Calculated properties

Task: estimate the HISS result for La on Hf's site in monoclinic HfO2 in P21/c (net spin 3 μB at charge +2 and 2 μB at charge +1) (remark: the same atoms are lower as another defect; the host also self-traps holes; from an extrapolated curve; such barriers missed their lab check, and real ones can be far lower).
Answer: classical hole capture barrier at charge +1 from the configuration coordinate diagram 0.08 eV and Marcus barrier height for hole trapping at the defect with charge +1 0.08 eV